Relaxed structures from a DFT study of interstitial O at the threading mixed (a+c) dislocation in GaN (P63mc)

They can include metastable forms and reference structures, such as a clean host or a free molecule. Learned potentials proposed many of the starting structures, and made any amorphous part.

The defect in the dipole's cell (Ga336N336O), relaxed in r2SCAN:
673
Lattice="19.2073 -19.3712 2.4399 18.9034 19.3712 -3.2153 0 0 10.3674" pbc="T T T"
N 16.954 11.997 -1.858
N 21.701 9.218 -1.78
N 20.169 11.985 -1.755
N 23.335 11.997 -1.798
N 15.491 14.839 -1.792
N 18.737 14.765 -1.647
N 21.928 14.761 -1.633
Ga 28.025 7.448 -1.531
Ga 13.673 10.175 -1.544
Ga 15.288 7.297 -1.378
Ga 26.444 10.161 -1.386
N 20.647 17.531 -1.421
N 17.474 17.561 -1.418
Ga 16.889 10.122 -1.27
Ga 15.34 12.947 -1.303
Ga 24.891 7.433 -1.216
Ga 23.291 10.162 -1.187
Ga 24.939 12.913 -1.191
Ga 26.565 4.738 -1.147
Ga 18.536 7.354 -1.14
Ga 21.741 7.392 -1.091
Ga 20.109 10.134 -1.149
Ga 18.576 12.897 -1.12
Ga 21.775 12.906 -1.089
Ga 17.168 15.692 -0.98
Ga 20.313 4.615 -0.915
Ga 23.476 4.653 -0.946
Ga 20.37 15.669 -0.929
Ga 28.373 2.127 -0.796
Ga 25.384 1.917 -0.699
Ga 19.105 18.448 -0.697
Ga 35.481 0.969 -0.598
Ga 19.124 1.822 -0.624
Ga 22.267 1.867 -0.633
O 31.012 2.185 -0.506
Ga 30.315 -0.457 -0.443
Ga 32.583 1.131 -0.361
N 32.575 4.748 -0.41
Ga 24.207 -0.891 -0.322
Ga 27.343 -0.807 -0.327
N 7.094 4.648 -0.276
Ga 12.852 0.533 -0.126
Ga 34.198 3.793 -0.111
N 10.362 4.581 -0.108
N 8.867 7.407 -0.058
Ga 26.206 -3.629 0.03
Ga 9.892 0.839 0.032
Ga 6.752 0.911 0.043
N 31.298 -4.384 0.136
Ga 3.603 0.918 0.06
N 10.524 10.222 0.106
N 29.514 4.811 0.209
N 12.119 7.334 0.225
Ga 16.789 -3.808 0.312
Ga 29.484 -3.529 0.259
Ga 5.462 3.7 0.268
Ga 8.665 3.667 0.335
Ga 28.023 -6.361 0.365
N 13.721 4.413 0.409
N 27.969 7.47 0.408
N 13.719 10.191 0.429
Ga 31.114 3.915 0.506
Ga 7.218 6.476 0.458
Ga 11.932 3.577 0.562
Ga 10.431 6.42 0.645
N 15.323 7.292 0.595
N 26.399 10.183 0.558
Ga 31.27 -6.277 0.738
N 12.201 -4.781 0.715
N 24.874 7.423 0.729
N 16.912 10.128 0.696
N 15.376 12.973 0.665
Ga 15.394 -6.6 0.822
N 26.56 4.697 0.792
Ga 29.6 6.588 0.841
N 18.554 7.335 0.823
N 20.108 10.138 0.808
N 23.269 10.17 0.763
N 18.573 12.918 0.839
N 24.893 12.945 0.757
N 17.116 4.508 0.927
N 21.745 7.378 0.863
Ga 12.079 9.216 0.873
N 21.748 12.929 0.864
N 33.492 -1.67 1.032
N 20.344 4.583 1.045
N 23.498 4.626 1.004
Ga 13.67 6.296 1.023
Ga 28.012 9.269 1.039
N 17.141 15.725 0.981
N 20.33 15.704 1.027
N 28.62 2.018 1.136
Ga 13.693 12.065 1.084
N 7.548 -7.388 1.224
Ga 13.844 -4.076 1.177
Ga 15.271 9.182 1.195
Ga 12.273 -6.595 1.321
N 9.227 -4.671 1.259
Ga 33.15 -3.541 1.277
N 19.156 1.78 1.335
N 22.314 1.834 1.323
N 25.468 1.878 1.257
Ga 26.488 6.54 1.29
Ga 24.87 9.252 1.328
N 19.055 18.493 1.257
N 35.462 1.006 1.36
N 16.005 1.638 1.352
Ga 28.17 3.848 1.369
Ga 16.943 6.403 1.406
Ga 18.504 9.202 1.406
Ga 16.933 11.984 1.36
Ga 23.338 11.993 1.436
Ga 15.458 14.801 1.424
Ga 10.687 -9.25 1.479
N 6.163 -4.609 1.491
N 30.32 -0.456 1.469
N 32.434 1.219 1.525
Ga 20.177 6.453 1.546
Ga 23.356 6.483 1.509
Ga 21.709 9.227 1.45
Ga 20.157 11.977 1.471
N 11.206 -1.992 1.559
N 24.237 -0.924 1.633
N 27.37 -0.84 1.618
Ga 15.592 3.511 1.584
Ga 18.711 14.744 1.575
Ga 21.909 14.745 1.596
N 8.066 -1.853 1.681
N 14.765 -1.369 1.703
N 17.9 -1.062 1.722
N 21.076 -0.969 1.662
Ga 18.795 3.652 1.743
Ga 25.112 3.738 1.669
Ga 9.163 -6.511 1.768
Ga 10.832 -3.83 1.842
N 4.908 -1.835 1.762
Ga 35.161 -0.865 1.771
N 12.834 0.564 1.803
Ga 21.977 3.699 1.765
N 34.166 3.846 1.82
Ga 17.444 17.533 1.803
Ga 20.615 17.511 1.807
N 23.03 -3.713 1.946
N 19.87 -3.756 2.019
N 26.238 -3.665 1.99
Ga 32.122 -0.627 1.991
N 3.626 0.941 2.014
N 6.775 0.938 1.997
N 9.906 0.88 1.983
Ga 23.952 0.951 2.043
Ga 27.147 1.052 1.979
N 23.09 -14.718 2.129
Ga 7.771 -3.712 2.129
Ga 17.662 0.826 2.103
Ga 20.793 0.907 2.077
Ga 30.457 1.579 2.052
N 19.927 -14.715 2.198
N 21.622 -6.489 2.189
N 24.817 -6.453 2.175
N 16.768 -3.891 2.249
N 29.505 -3.51 2.199
Ga 14.654 0.573 2.249
Ga 33.994 1.995 2.213
N 5.485 3.723 2.226
N 21.64 -11.976 2.273
N 24.837 -11.96 2.256
N 23.273 -9.221 2.263
N 26.492 -9.184 2.325
N 28.061 -6.376 2.331
Ga 4.637 -3.694 2.254
N 8.696 3.702 2.297
N 16.813 -14.655 2.388
N 18.481 -11.97 2.429
N 20.094 -9.249 2.357
N 18.469 -6.548 2.368
Ga 19.551 -1.89 2.438
Ga 22.712 -1.841 2.384
Ga 25.879 -1.781 2.381
Ga 29.058 -1.611 2.369
Ga 12.883 -1.409 2.403
Ga 9.713 -1.006 2.383
N 31.025 3.683 2.39
N 7.24 6.495 2.418
Ga 19.676 -18.455 2.542
Ga 16.39 -2.044 2.53
Ga 3.363 -0.925 2.495
Ga 6.532 -0.932 2.452
N 11.966 3.598 2.52
N 16.929 -9.27 2.609
N 10.467 6.437 2.611
Ga 21.501 -15.678 2.732
N 15.323 -11.958 2.734
N 31.342 -6.277 2.717
Ga 21.489 -4.624 2.689
Ga 24.668 -4.577 2.67
Ga 11.571 1.699 2.716
Ga 2.086 1.85 2.746
Ga 8.399 1.819 2.728
Ga 5.236 1.853 2.717
Ga 23.239 -7.367 2.846
N 15.335 -6.571 2.761
Ga 27.932 -4.467 2.801
Ga 32.627 4.62 2.784
N 29.537 6.519 2.782
N 12.115 9.209 2.846
Ga 18.369 -15.667 2.85
Ga 20.072 -12.914 2.944
Ga 23.234 -12.901 2.857
Ga 21.7 -10.15 2.939
Ga 24.88 -10.116 2.915
Ga 20.087 -7.413 2.948
Ga 26.447 -7.311 2.904
Ga 18.385 -4.693 2.854
Ga 7.112 4.62 2.946
Ga 28.087 -10.102 3.041
N 13.781 -9.252 2.993
N 13.726 -3.788 2.994
N 13.731 6.304 3.001
N 27.964 9.235 2.98
Ga 18.551 -10.165 3.112
Ga 29.678 -7.256 3.148
Ga 10.366 4.537 3.104
N 13.714 12.08 3.058
Ga 16.941 -12.884 3.169
N 12.196 -11.909 3.164
Ga 16.962 -7.454 3.226
N 33.129 -3.53 3.232
N 26.432 6.489 3.233
Ga 8.855 7.389 3.158
N 15.301 9.181 3.167
N 12.212 -6.536 3.26
Ga 15.315 -4.732 3.32
N 28.069 3.736 3.311
N 24.843 9.234 3.274
Ga 10.488 10.208 3.317
N 16.951 12.003 3.327
Ga 15.402 -10.166 3.43
N 10.632 -9.216 3.42
Ga 31.375 -4.415 3.386
Ga 29.688 4.715 3.436
N 16.969 6.383 3.371
Ga 12.079 7.309 3.435
N 18.517 9.2 3.367
N 21.703 9.217 3.403
N 20.169 11.986 3.429
N 23.336 11.995 3.386
N 15.48 14.857 3.398
N 15.531 3.521 3.523
N 20.167 6.429 3.503
N 23.323 6.45 3.459
N 18.735 14.769 3.537
Ga 13.808 -12.847 3.559
N 25.048 3.682 3.614
Ga 13.755 4.422 3.644
Ga 28.035 7.437 3.645
Ga 13.674 10.176 3.64
N 21.928 14.762 3.551
Ga 13.835 -7.459 3.656
N 9.104 -6.469 3.711
N 35.114 -0.817 3.728
N 18.754 3.62 3.701
N 21.929 3.655 3.718
Ga 12.26 -10.126 3.843
N 10.736 -3.745 3.777
Ga 15.29 7.298 3.806
Ga 26.447 10.157 3.796
N 20.645 17.534 3.763
N 17.469 17.572 3.764
N 32.068 -0.603 3.915
N 27.074 0.979 3.939
Ga 16.889 10.125 3.914
Ga 15.337 12.956 3.88
Ga 12.349 -4.738 3.961
N 20.741 0.857 4.03
N 23.892 0.896 3.998
N 30.321 1.391 4.004
Ga 26.601 4.72 4.03
Ga 18.537 7.354 4.043
Ga 24.901 7.426 3.966
Ga 20.11 10.135 4.035
Ga 23.294 10.159 3.997
Ga 24.94 12.912 3.992
Ga 10.706 -7.427 4.112
N 7.703 -3.662 4.075
N 17.615 0.784 4.052
N 33.894 2.084 4.141
Ga 17.072 4.557 4.14
Ga 21.746 7.39 4.093
Ga 18.575 12.9 4.063
Ga 21.776 12.906 4.095
N 4.583 -3.653 4.206
N 14.617 0.544 4.182
Ga 23.492 4.65 4.236
Ga 17.166 15.7 4.202
N 22.661 -1.892 4.338
N 25.828 -1.841 4.336
N 28.978 -1.723 4.329
Ga 33.482 -1.726 4.286
N 12.828 -1.333 4.339
N 9.653 -0.954 4.343
Ga 20.32 4.615 4.269
Ga 20.369 15.671 4.254
N 19.5 -1.944 4.393
N 3.308 -0.882 4.45
N 6.472 -0.884 4.408
Ga 28.584 2.091 4.368
N 19.687 -18.428 4.497
Ga 7.574 -7.39 4.465
Ga 9.256 -4.698 4.502
N 16.388 -2.122 4.481
Ga 22.287 1.867 4.548
Ga 25.444 1.918 4.476
Ga 19.103 18.451 4.489
N 21.441 -4.665 4.641
N 24.641 -4.613 4.63
Ga 35.385 0.967 4.606
Ga 32.245 1.249 4.596
Ga 15.983 1.71 4.575
Ga 19.131 1.822 4.559
N 21.515 -15.657 4.686
Ga 6.156 -4.626 4.727
N 11.507 1.784 4.673
N 2.024 1.892 4.698
N 5.187 1.894 4.671
N 8.357 1.868 4.684
N 32.549 4.755 4.74
N 18.365 -15.643 4.801
N 23.242 -12.885 4.811
N 23.22 -7.383 4.8
N 18.311 -4.749 4.799
N 27.922 -4.527 4.773
Ga 11.153 -2.079 4.792
Ga 30.305 -0.479 4.759
N 20.063 -12.899 4.893
N 21.686 -10.148 4.89
N 24.886 -10.114 4.873
N 20.044 -7.432 4.895
N 26.451 -7.33 4.868
Ga 8.034 -1.887 4.908
Ga 14.736 -1.289 4.941
Ga 17.88 -1.002 4.943
Ga 21.052 -0.929 4.889
Ga 24.212 -0.887 4.862
Ga 27.352 -0.8 4.85
N 7.091 4.647 4.908
N 28.111 -10.103 5.007
Ga 4.877 -1.856 4.99
N 16.913 -12.866 5.111
N 18.518 -10.165 5.057
N 29.715 -7.275 5.121
Ga 12.852 0.533 5.057
Ga 34.166 3.793 5.07
N 10.361 4.581 5.075
N 8.866 7.406 5.125
N 16.897 -7.484 5.169
Ga 23.006 -3.677 5.173
Ga 26.21 -3.624 5.211
Ga 9.891 0.839 5.216
Ga 3.591 0.919 5.243
Ga 6.747 0.911 5.227
Ga 18.165 -17.507 5.269
N 15.201 -4.824 5.258
N 31.304 -4.376 5.326
Ga 19.857 -3.717 5.251
N 10.523 10.221 5.289
Ga 19.972 -14.751 5.434
Ga 23.123 -14.746 5.359
N 15.35 -10.183 5.373
Ga 21.621 -6.463 5.421
Ga 24.8 -6.425 5.401
Ga 29.485 -3.528 5.44
N 29.519 4.804 5.384
N 12.119 7.334 5.409
N 13.747 -12.886 5.501
Ga 21.667 -11.987 5.506
Ga 24.846 -11.97 5.482
Ga 23.277 -9.211 5.493
Ga 26.477 -9.18 5.546
Ga 28.023 -6.361 5.548
Ga 16.79 -3.808 5.496
Ga 5.458 3.7 5.452
Ga 8.664 3.667 5.518
Ga 16.87 -14.706 5.632
Ga 20.118 -9.241 5.594
N 13.762 -7.493 5.596
Ga 18.49 -6.52 5.608
N 13.721 4.413 5.593
Ga 7.217 6.476 5.642
N 27.961 7.472 5.585
N 13.719 10.192 5.613
Ga 18.527 -11.989 5.668
Ga 11.932 3.577 5.745
N 26.397 10.183 5.741
N 12.198 -10.155 5.784
Ga 16.975 -9.284 5.849
Ga 31.158 4.094 5.821
Ga 10.43 6.42 5.828
N 15.322 7.292 5.779
N 15.372 12.979 5.848
Ga 31.271 -6.275 5.922
N 12.201 -4.783 5.899
N 24.872 7.423 5.912
N 16.911 10.13 5.879
N 23.269 10.17 5.946
N 24.893 12.945 5.941
Ga 15.381 -12.003 5.971
Ga 15.394 -6.601 6.006
N 26.559 4.7 5.971
Ga 29.587 6.602 6.021
N 18.554 7.336 6.006
N 21.744 7.378 6.046
N 20.107 10.137 5.992
N 18.572 12.918 6.022
N 21.748 12.929 6.048
N 10.64 -7.448 6.052
N 17.116 4.508 6.111
Ga 12.079 9.216 6.057
Ga 13.837 -9.287 6.235
N 20.344 4.584 6.228
N 23.499 4.626 6.187
Ga 13.67 6.296 6.206
Ga 28.01 9.271 6.222
N 17.14 15.724 6.162
N 20.33 15.702 6.21
N 33.493 -1.632 6.252
N 28.617 2.019 6.317
Ga 13.691 12.066 6.268
Ga 12.266 -11.957 6.407
N 7.549 -7.391 6.408
N 9.227 -4.672 6.442
Ga 13.844 -4.077 6.36
N 25.47 1.879 6.434
Ga 15.271 9.182 6.379
N 19.059 18.491 6.443
Ga 12.273 -6.596 6.504
Ga 33.137 -3.516 6.469
N 32.269 1.353 6.545
N 16.006 1.638 6.535
N 19.157 1.78 6.518
N 22.315 1.834 6.505
Ga 28.155 3.843 6.542
Ga 26.483 6.541 6.473
Ga 24.869 9.253 6.511
Ga 16.931 11.987 6.542
N 35.401 1.023 6.557
Ga 16.942 6.403 6.589
Ga 18.503 9.203 6.589
Ga 21.709 9.227 6.633
Ga 23.338 11.992 6.619
Ga 15.455 14.805 6.606
Ga 10.689 -9.254 6.661
N 6.163 -4.61 6.675
N 11.206 -1.992 6.743
N 30.296 -0.482 6.684
Ga 20.176 6.453 6.729
Ga 23.355 6.483 6.692
Ga 20.157 11.977 6.655
N 21.077 -0.969 6.846
N 24.238 -0.924 6.818
N 27.369 -0.849 6.801
Ga 15.591 3.512 6.766
Ga 25.11 3.737 6.85
Ga 18.711 14.742 6.758
Ga 21.909 14.744 6.78
N 8.066 -1.854 6.865
N 4.907 -1.834 6.946
N 14.765 -1.368 6.887
N 17.9 -1.062 6.905
Ga 18.794 3.652 6.926
Ga 21.977 3.699 6.947
Ga 9.164 -6.512 6.951
Ga 10.832 -3.83 7.025
Ga 35.166 -0.856 6.971
N 12.833 0.564 6.987
N 34.134 3.866 7.004
Ga 17.449 17.523 6.991
Ga 20.619 17.507 6.99
N 23.03 -3.713 7.13
Ga 32.116 -0.527 7.118
Ga 27.126 1.039 7.146
N 18.08 -17.458 7.221
N 19.87 -3.756 7.203
N 26.238 -3.668 7.173
N 3.618 0.942 7.197
N 6.772 0.938 7.18
N 9.905 0.88 7.167
Ga 23.949 0.951 7.222
Ga 30.373 1.596 7.174
N 23.084 -14.72 7.313
Ga 7.771 -3.713 7.313
Ga 17.662 0.826 7.286
Ga 20.793 0.907 7.26
Ga 33.891 2.011 7.344
N 19.914 -14.719 7.383
N 24.835 -11.961 7.44
N 23.271 -9.222 7.447
N 21.621 -6.49 7.372
N 24.817 -6.455 7.358
N 16.768 -3.89 7.433
Ga 4.636 -3.694 7.438
N 29.505 -3.531 7.388
Ga 14.654 0.573 7.432
N 5.482 3.723 7.41
N 21.636 -11.978 7.457
N 20.093 -9.25 7.541
N 26.49 -9.187 7.508
N 28.059 -6.383 7.514
N 8.694 3.701 7.481
N 16.792 -14.66 7.574
N 18.477 -11.972 7.613
N 18.469 -6.548 7.551
Ga 19.551 -1.89 7.622
Ga 22.712 -1.841 7.568
Ga 25.877 -1.785 7.566
Ga 29.048 -1.636 7.563
Ga 12.883 -1.409 7.587
Ga 9.713 -1.007 7.567
Ga 6.531 -0.932 7.636
N 31.004 3.741 7.631
N 7.239 6.494 7.602
Ga 19.642 -18.452 7.727
Ga 16.39 -2.043 7.714
Ga 3.362 -0.924 7.68
N 11.965 3.598 7.704
N 16.93 -9.27 7.792
N 10.466 6.436 7.795
Ga 21.492 -15.679 7.916
N 15.325 -11.955 7.915
N 15.335 -6.57 7.944
N 31.34 -6.278 7.9
Ga 21.489 -4.625 7.873
Ga 24.667 -4.579 7.854
Ga 11.57 1.699 7.899
Ga 8.397 1.819 7.911
Ga 2.076 1.851 7.927
Ga 5.233 1.853 7.9
Ga 18.35 -15.671 8.033
Ga 23.231 -12.902 8.041
Ga 23.238 -7.368 8.029
Ga 18.385 -4.692 8.037
Ga 27.926 -4.478 7.986
Ga 32.636 4.646 8.032
N 29.52 6.537 7.96
N 12.114 9.208 8.03
Ga 20.068 -12.916 8.128
Ga 21.699 -10.151 8.123
Ga 24.879 -10.118 8.099
Ga 20.086 -7.414 8.132
Ga 26.445 -7.315 8.088
Ga 7.111 4.619 8.129
Ga 28.086 -10.103 8.225
N 13.78 -9.252 8.176
N 13.725 -3.788 8.177
N 13.73 6.304 8.184
N 27.96 9.242 8.164
N 13.714 12.077 8.242
N 12.192 -11.906 8.349
Ga 18.55 -10.167 8.296
Ga 29.676 -7.259 8.331
Ga 10.366 4.536 8.288
Ga 8.854 7.388 8.342
Ga 16.937 -12.887 8.355
Ga 16.962 -7.453 8.409
N 12.211 -6.536 8.444
N 33.113 -3.513 8.422
N 26.421 6.501 8.417
N 15.301 9.179 8.351
Ga 15.315 -4.732 8.504
N 28.02 3.757 8.487
N 24.84 9.239 8.458
Ga 10.487 10.207 8.501
Ga 15.404 -10.161 8.614
N 10.63 -9.215 8.603
Ga 31.352 -4.415 8.561
Ga 29.633 4.746 8.644
N 16.967 6.383 8.555
N 23.317 6.452 8.643
Ga 12.078 7.308 8.619
N 18.517 9.198 8.55
Ga 13.815 -12.826 8.74
N 15.528 3.52 8.705
N 20.164 6.429 8.686
Ga 13.835 -7.458 8.84
N 25.026 3.683 8.797
Ga 13.753 4.422 8.827
N 9.103 -6.468 8.895
N 35.123 -0.819 8.922
N 18.748 3.62 8.884
N 21.918 3.655 8.901
Ga 12.259 -10.121 9.028
N 10.736 -3.745 8.961
Ga 12.349 -4.737 9.144
N 32.092 -0.486 9.077
N 26.976 0.95 9.106
N 30.042 1.375 9.087
N 17.61 0.783 9.235
N 20.728 0.854 9.212
N 23.855 0.887 9.177
Ga 10.706 -7.426 9.296
N 7.703 -3.663 9.259
N 34.011 2.087 9.29
Ga 17.069 4.557 9.324
N 4.584 -3.654 9.389
Ga 33.46 -1.725 9.437
N 14.615 0.543 9.365
N 22.657 -1.897 9.522
N 25.824 -1.851 9.521
N 28.988 -1.713 9.518
N 12.827 -1.333 9.523
N 9.653 -0.954 9.527
Ga 7.574 -7.389 9.648
N 19.498 -1.946 9.576
N 3.311 -0.883 9.634
N 6.473 -0.885 9.592
N 19.665 -18.423 9.679
Ga 9.256 -4.698 9.686
N 16.387 -2.122 9.664
N 21.439 -4.667 9.825
N 24.639 -4.617 9.814
Ga 15.98 1.711 9.758
N 21.508 -15.656 9.869
Ga 6.156 -4.626 9.911
N 11.508 1.784 9.857
N 2.044 1.893 9.878
N 5.194 1.895 9.854
N 8.36 1.868 9.867
N 18.352 -15.638 9.981
N 23.24 -12.886 9.995
N 23.219 -7.385 9.984
N 18.31 -4.75 9.982
N 27.92 -4.527 9.957
Ga 11.153 -2.079 9.976
N 20.06 -12.899 10.077
N 21.685 -10.149 10.074
N 24.885 -10.115 10.057
N 20.043 -7.433 10.079
N 26.45 -7.331 10.053
Ga 8.034 -1.888 10.092
Ga 14.736 -1.289 10.124
Ga 17.878 -1.002 10.127
Ga 21.049 -0.931 10.072
N 18.516 -10.166 10.241
N 28.111 -10.104 10.191
Ga 4.879 -1.858 10.174
N 16.907 -12.865 10.296
N 29.713 -7.278 10.305
Ga 18.139 -17.501 10.444
N 16.896 -7.484 10.353
N 15.2 -4.823 10.441
Ga 19.856 -3.718 10.435
Ga 23.004 -3.68 10.357
Ga 23.12 -14.746 10.542
Ga 19.965 -14.752 10.617
N 15.349 -10.179 10.557
Ga 21.62 -6.464 10.605
Ga 24.799 -6.427 10.585
N 13.741 -12.876 10.683
Ga 21.665 -11.988 10.689
Ga 24.845 -11.97 10.666
Ga 23.277 -9.212 10.677
Ga 26.477 -9.181 10.73
Ga 16.856 -14.708 10.814
Ga 20.117 -9.242 10.777
N 13.762 -7.492 10.78
Ga 18.49 -6.52 10.791
Ga 18.523 -11.99 10.852
N 12.195 -10.15 10.968
Ga 16.975 -9.283 11.034
Ga 15.379 -11.997 11.159
N 10.64 -7.445 11.236
Ga 13.836 -9.285 11.42
Ga 12.257 -11.951 11.592
N 18.14 -17.448 12.392
